Computed values

compound	space group	functional	result
monoclinic Mg4PtSn	No. 15	DFT-r2SCAN	permittivity at 633 nm (ε1) -9.4; permittivity at 633 nm (ε2) 25
Ca2Y2Rh3	R-3m	DFT-r2SCAN	permittivity at 633 nm (ε1) -6.2; permittivity at 633 nm (ε2) 12
orthorhombic B4Mg2Rh5	No. 69	DFT-r2SCAN	elastic constant (C11) 332 GPa; elastic constant (C12) 97.6 GPa; elastic constant (C13) 90.8 GPa; elastic constant (C22) 262 GPa; elastic constant (C23) 128 GPa; elastic constant (C33) 395 GPa
orthorhombic Sr2Zn3	No. 63	DFT-r2SCAN	reflectance (450 nm) 63 %; reflectance (550 nm) 71 %; reflectance (633 nm) 70 %; reflectance (650 nm) 70 %
orthorhombic CaCuLaSe3	No. 63	DFT-HSE06	theoretical least direct gap 2.17 eV; theoretical band gap with spin-orbit coupling 1.83 eV
tetragonal CrNi3Pt4	No. 139	DFT-r2SCAN	magnetisation 0.023 T; spin polarisation at Fermi level -54 %
C8H12B2N4O5	P21212	r2SCAN+rVV10	electron mass (along c) 1.8 m_e; electron mass (along a) 5.0 m_e
orthorhombic FeMn2	No. 63	DFT-r2SCAN	nearest neighbours (Fe–Fe) 2.43 Å; nearest neighbours (Mn–Mn) 2.53 Å